the aqueous cleavage of the Si-Si bond of SiH(OH)2-SiH3 (a cluster model of silicon) by F⁻ with NH4⁺ (3 further explicit waters, etchant at 1 mol/L, its parts already together, associative path) was studied in ωB97M-V/SMD//B3LYP-D4 (remark: this method missed its lab check), where its ΔG of the reactant complex vs. separated reactants (25 °C) equals 11.0 kJ/mol, its ΔG of TS1 for Si-F bond formation at 25 °C with respect to the separate reactants equals 34.8 kJ/mol, its Gibbs energy change from the separated reactants to the first intermediate (adduct) at 25 °C equals 22.9 kJ/mol, its Gibbs free energy of TS2 (Si–Si bond cleavage) relative to the separated reactants at 25 °C equals 45.6 kJ/mol, its Gibbs energy of the 2nd intermediate with respect to the infinitely separated reactants at 25 °C (bond ruptured, new group attached to the centre) equals 24.7 kJ/mol and its Gibbs free energy change from the separated reactants to the product complex at 25 °C equals -92.3 kJ/mol.

the aqueous TaO(OH)2-OTaO(OH)2 + HF reaction (Ta–O cleavage, Ta2O5 cluster model) (4 additional explicit water molecules, 1 M etchant, pathway in which the metal first binds the incoming group) was studied in ωB97M-V/SMD//B3LYP-D4 (remark: this method missed its lab check; includes the metal's uptake of water; the metal may hold too few waters; forms with a further bridge, which can be much lower, were left out), where its ΔG of the reactant complex vs. separated reactants (25 °C) equals -95.6 kJ/mol, its relative Gibbs energy of TS1 (Ta-F bond forming and H transfer, 25 °C, separated reactants taken as zero) equals -69.9 kJ/mol, its ΔG(INT1) at 25 °C relative to separated reactants (scissile bond intact, incoming non-water ligand coordinated to the metal) equals -137.8 kJ/mol, its Gibbs free energy of TS2 (2 H transfers) relative to the separated reactants at 25 °C equals -72.9 kJ/mol, its second-intermediate free energy referenced to the free reactants (bond not yet broken, entering group other than water bonded to the metal, 25 °C) equals -114.8 kJ/mol and its Gibbs free energy change from the separated reactants to the product complex at 25 °C equals -104.0 kJ/mol.

aqueous-phase H3PO4 attack cleaving the B–O linkage of a B(OH)2-OSi(OH)3 cluster representing borosilicate glass (plus 6 explicit H2O, etchant conc. 1 M, proceeding associatively) was studied in r²SCAN-D4/SMD//B3LYP-D4 (remark: this method missed its lab check), where its ΔG of the reactant complex vs. separated reactants (25 °C) equals -1.1 kJ/mol, its relative Gibbs energy of TS1 (B-O bond forming and H transfer, 25 °C, separated reactants taken as zero) equals 33.1 kJ/mol, its ΔGIM relative to the sum of the isolated reactants (adduct intermediate, T = 25 °C) equals 21.1 kJ/mol, its G_rel of transition state 2 (H transfer and B–O bond rupture, 25 °C, zero at the isolated reactants) equals 51.1 kJ/mol and its Gibbs free energy change from the separated reactants to the product complex at 25 °C equals 29.0 kJ/mol.

Within PBE0-D3(BJ)/SMD//B3LYP-D4, hydrolytic cleavage of the silicon–oxygen bond of the SiO2 model compound Si(OH)F2-OSiH3 by H2O in an aqueous medium (extra explicit H2O: 6, medium: pure water, mechanism: associative) (remark: this method missed its lab check) is found to have a ΔG of the reactant complex vs. separated reactants (25 °C) of 12.4 kJ/mol, a ΔG of TS1 for Si-O bond formation at 25 °C with respect to the separate reactants of 30.9 kJ/mol, a Gibbs energy change from the separated reactants to the first intermediate (adduct) at 25 °C of 20.3 kJ/mol, a ΔG of TS2 vs. separated reactants (H transfer, 25 °C) of 16.6 kJ/mol, a second-intermediate free energy referenced to the free reactants (adduct, 25 °C) of 11.3 kJ/mol and a Gibbs energy ΔG at 25 °C of transition state 3 (silicon–oxygen bond cleavage accompanied by hydrogen transfer) referenced to infinitely separated reactants of 31.6 kJ/mol.

the aqueous NbO(OH)2-ONbO(OH)2 + HF reaction (Nb–O cleavage, Nb2O5 cluster model) (3 additional explicit water molecules, 1 M etchant, pathway in which the metal first binds the incoming group) was studied in ωB97M-V/C-PCM//B3LYP-D4 (remark: this method missed its lab check; includes the metal's uptake of water; the metal may hold too few waters; forms with a further bridge, which can be much lower, were left out), where its ΔG of the reactant complex vs. separated reactants (25 °C) equals -47.2 kJ/mol, its relative Gibbs energy of TS1 (Nb-F bond forming and H transfer, 25 °C, separated reactants taken as zero) equals -37.5 kJ/mol, its Gibbs free energy of the intermediate (bond intact, new non-water ligand on the metal) relative to the separated reactants at 25 °C equals -96.3 kJ/mol, its ΔG_TS2 relative to the free reactants (Nb-O breaking, T = 25 °C) equals -53.7 kJ/mol and its Gibbs free energy change from the separated reactants to the product complex at 25 °C equals -62.0 kJ/mol.

Within PBE0-D3(BJ)/SMD//B3LYP-D4, the aqueous cleavage of the Si-O bond of SiF-O at a corner of the cage Si4O6, whose other corners bear H (a cluster model of SiO2) by water (helped by H3PO4) (3 further explicit waters, etchant at 1 mol/L, associative path) (remark: this method missed its lab check) is found to have a ΔG of the reactant complex vs. separated reactants (25 °C) of 24.0 kJ/mol, a ΔG of TS1 for Si-O bond formation at 25 °C with respect to the separate reactants of 36.2 kJ/mol, a Gibbs energy change from the separated reactants to the first intermediate (adduct) at 25 °C of 21.2 kJ/mol, a Gibbs free energy of TS2 (2 H transfers) relative to the separated reactants at 25 °C of 33.3 kJ/mol, a second-intermediate free energy referenced to the free reactants (adduct, 25 °C) of 20.8 kJ/mol and a Gibbs energy ΔG at 25 °C of transition state 3 (silicon–oxygen bond cleavage accompanied by hydrogen transfer) referenced to infinitely separated reactants of 20.6 kJ/mol.

the cleavage of the Ge–Ge bond in Ge(OH)F2-GeH3 (Ge cluster model) by HF in aqueous solution (plus 3 explicit H2O, etchant conc. 1 M, proceeding associatively) was studied in LC-ωPBE-D3(BJ)/SMD//B3LYP-D4 (remark: this method missed its lab check), where its ΔG of the reactant complex vs. separated reactants (25 °C) equals 24.4 kJ/mol, its relative Gibbs energy of TS1 (Ge-F bond forming and H transfer, 25 °C, separated reactants taken as zero) equals 28.9 kJ/mol, its ΔGIM relative to the sum of the isolated reactants (adduct intermediate, T = 25 °C) equals 29.4 kJ/mol, its relative Gibbs free energy of transition state 2 at 25 °C (Ge–Ge bond cleavage and H transfer, separated reactants taken as zero) equals 202.3 kJ/mol and its Gibbs free energy change from the separated reactants to the product complex at 25 °C equals 24.5 kJ/mol.

neutral-water cleavage of the Si-Si bond in SiH3-SiH3, a cluster model for silicon, in the aqueous phase (1 additional explicit water molecule(s), neat water, direct mechanism without adduct) was studied in LC-ωPBE-D3(BJ)/SMD//B3LYP-D4 (remark: this method missed its lab check), where its ΔG of the reactant complex vs. separated reactants (25 °C) equals 19.8 kJ/mol, its free-energy level of the transition state relative to the separated reactants, Si-O bond making with Si-Si scission and H transfer, 25 °C equals 169.0 kJ/mol and its Gibbs free energy change from the separated reactants to the product complex at 25 °C equals -46.2 kJ/mol.

hydrolytic cleavage of the silicon–oxygen bond of the SiO2 model compound Si(OH)2F-OSiH3 by H2O in an aqueous medium (associative path, 1 extra explicit water, pure water) was studied in PBE0-D3(BJ)/SMD//B3LYP-D4 (remark: this method missed its lab check), where its ΔG of the reactant complex vs. separated reactants (25 °C) equals 3.8 kJ/mol, its ΔG of TS1 for Si-O bond formation at 25 °C with respect to the separate reactants equals 42.6 kJ/mol, its Gibbs energy change from the separated reactants to the first intermediate (adduct) at 25 °C equals 39.1 kJ/mol, its Gibbs free energy of TS2 (2 H transfers) relative to the separated reactants at 25 °C equals 78.6 kJ/mol and its Gibbs free energy change from the separated reactants to the product complex at 25 °C equals 20.8 kJ/mol.

the aqueous-phase Si-H cleavage reaction between HF and the SiH(SiH3)2-H cluster representing silicon (no further explicit waters, etchant at 1 mol/L, direct path with no adduct) was studied in ωB97M-V/C-PCM//B3LYP-D4 (remark: this method missed its lab check), where its ΔG of the reactant complex vs. separated reactants (25 °C) equals 22.4 kJ/mol, its free energy barrier measured from the isolated reactants at 25 °C for forming Si–F and breaking Si–H with H transfer equals 172.4 kJ/mol and its Gibbs free energy change from the separated reactants to the product complex at 25 °C equals -63.0 kJ/mol.

Within ωB97M-V/C-PCM//B3LYP-D4, the aqueous oxidation of the SiF-Si back bond at a corner site of an H-capped Si10 cluster modelling silicon (111), by H2O2 with HF (+3 explicit H2O, [preassociated etchant] = 1 M, stepwise oxidation) (remark: this method missed its lab check) is found to have a ΔG of the reactant complex vs. separated reactants (25 °C) of 31.0 kJ/mol, a relative Gibbs energy of TS1 (Si-O bond forming and H transfer, 25 °C, separated reactants taken as zero) of 89.1 kJ/mol, a relative Gibbs energy of TS2 at 25 °C (forming Si-O, breaking Si-Si and O-O, transferring H, separated reactants = 0) of 99.3 kJ/mol and a Gibbs free energy change from the separated reactants to the product complex at 25 °C of -477.9 kJ/mol.

the aqueous cleavage of the Ge-Si bond of Ge(OH)F2-SiH3 (a cluster model of SiGe) by HF (3 further explicit waters, etchant at 1 mol/L, associative path) was studied in LC-ωPBE-D3(BJ)/SMD//B3LYP-D4 (remark: this method missed its lab check), where its ΔG of the reactant complex vs. separated reactants (25 °C) equals 26.4 kJ/mol, its ΔGIM relative to the sum of the isolated reactants (adduct intermediate, T = 25 °C) equals 22.3 kJ/mol, its G_rel of transition state 2 (H transfer and Ge–Si bond rupture, 25 °C, zero at the isolated reactants) equals 194.6 kJ/mol and its Gibbs free energy change from the separated reactants to the product complex at 25 °C equals 6.4 kJ/mol.